Computed values

crystal; space group; method; energy of formation [eV per atom]
K9Ca3Rh4Si4; P4/mmm; DFT-r2SCAN; -0.49